First-principles data

With DFT (PBEsol), we obtain for HgCu5 in Amm2 a cell volume per atom of 13 Å³ per atom.

With DFT (PBEsol), we obtain for Sb2GaP2As in Immm (at 10 GPa) a cell volume per atom of 19 Å³ per atom.

Calculations on B₆PN₃Sb₂ in P3m1, No. 156 with GAM yield a cell volume per atom of 10 Å³ per atom.

With PET-OMat-S (machine-learned potential), we obtain for FePd₆Pt in P4/mmm, No. 123 a cell volume per atom of 15 Å³ per atom.